[DFT (r2SCAN)] amorphous InGaZnO4, Zn atom (bonded to 4 O; 3.68 Å from the defect) at an O vacancy holding two H (charge 0; as two H on metals; the missing O was bonded to 2 Ga and 1 Zn; nearest metals Ga at 1.9 Å, Zn at 2.1 Å, Ga at 2.5 Å, Ga at 3.1 Å and Zn at 3.4 Å) (remark: such values missed their lab check; a learned potential made the glass): C_Q(⁶⁷Zn) = -29.4 MHz, ηQ = 0.66